{"compound": "Zr2RhGe", "space_group": "P21/m", "method": "PBEsol", "volume [Å³/atom]": 18.4}